DFT results

Calculations on tetragonal RuCu₂Al₆ (space group I4/mmm, no. 139) with LDA yield a density of states within about 0.2 eV of the Fermi level of 0.418 states/eV per atom.